GW (G₀W₀@r2SCAN) run on NaTi₂Ge₂NOF₁₈ (space group P1̄, No. 2) finished: theoretical Eg = 8.02 eV
r²SCAN run on HgCoF₆ (space group Fm3̄m, No. 225), (111) face finished: surface energy = 0.14 J m-2
r²SCAN run on Sc₂Ir₅SiB₂ (space group P4/mbm, No. 127) finished: magnetic moment = 0.00 μ_B/atom
r²SCAN run on Mn₃Co₄Ga (space group I4/mmm, No. 139) finished: theoretical Eg = 0.00 eV
r2SCAN+U run on AlCr₇O₁₂ (space group R3, No. 146) finished: mass per unit volume = 5.06 g/cm3, energy relative to competing phases = 6 meV atom⁻¹
vdW-DF3-opt2 run on MnTa₇Nb₈S₈ (space group P4mm, No. 99) finished: formation enthalpy = -0.69 eV atom⁻¹
r²SCAN run on Zr₉CoPd₉Pb₈Bi (space group P31m, No. 157), (21̄1̄1) face finished: surface energy = 1.44 J m-2
r2SCAN+rVV10 run on Ca₂Bi₂(PO₄)₃Cl (space group P1, No. 1) finished: V/N = 13.7 Å³ per atom